DFT results

- tetragonal NbPt$_{12}$Sn$_3$ in P4/mmm: r²SCAN mean Bader atomic volume of niobium 11.5 Å³, mean Bader atomic volume of platinum 17.2 Å³, mean Bader atomic volume of tin 13.8 Å³
- orthorhombic Sc$_3$ZrSn$_2$ in Cmmm: r²SCAN mean Bader atomic volume of scandium 13.8 Å³, mean Bader atomic volume of zirconium 24.5 Å³, mean Bader atomic volume of tin 35.8 Å³
- Ag3Zn2Al3 in P-1: r²SCAN mean Bader atomic volume of silver 20.0 Å³, mean Bader atomic volume of zinc 15.1 Å³, mean Bader atomic volume of aluminum 12.5 Å³
- protoamphibole Mg$_7$Si$_8$O$_{22}$F$_2$: r²SCAN mean Bader atomic volume of magnesium 4.7 Å³, mean Bader atomic volume of silicon 2.7 Å³, mean Bader atomic volume of oxygen 15.9 Å³, mean Bader atomic volume of fluorine 15.1 Å³
- orthorhombic Ag$_3$HfCl$_8$ in C222: r2SCAN+rVV10 mean Bader atomic volume of silver 18.2 Å³, mean Bader atomic volume of hafnium 11.4 Å³, mean Bader atomic volume of chlorine 28.5 Å³
- monoclinic SnWF$_5$ in C2/c: r2SCAN+U mean Bader atomic volume of tin 21.4 Å³, mean Bader atomic volume of tungsten 14.0 Å³, mean Bader atomic volume of fluorine 14.1 Å³
- tetragonal MgZr$_4$Ag in P4/mmm: r²SCAN mean Bader atomic volume of magnesium 11.6 Å³, mean Bader atomic volume of zirconium 24.1 Å³, mean Bader atomic volume of silver 23.6 Å³
- monoclinic Ca$_5$Ge$_5$Si$_2$ in C2/m: r²SCAN mean Bader atomic volume of calcium 14.5 Å³, mean Bader atomic volume of germanium 31.6 Å³, mean Bader atomic volume of silicon 24.2 Å³
- SbSiTe3 in R-3: r2SCAN+rVV10 mean Bader atomic volume of antimony 25.7 Å³, mean Bader atomic volume of silicon 16.4 Å³, mean Bader atomic volume of tellurium 40.0 Å³
- orthorhombic Na$_4$BaBr$_6$ in Cmcm: r2SCAN+rVV10 mean Bader atomic volume of sodium 9.5 Å³, mean Bader atomic volume of barium 27.1 Å³, mean Bader atomic volume of bromine 41.1 Å³
- monoclinic Nb$_2$PdSe$_2$S$_4$ in C2/m: r2SCAN+rVV10 mean Bader atomic volume of palladium 17.2 Å³, mean Bader atomic volume of niobium 12.2 Å³, mean Bader atomic volume of selenium 25.1 Å³, mean Bader atomic volume of sulfur 22.7 Å³
- Ti6Co16Si7 in Fm-3m: r²SCAN mean Bader atomic volume of titanium 10.8 Å³, mean Bader atomic volume of cobalt 12.1 Å³, mean Bader atomic volume of silicon 11.5 Å³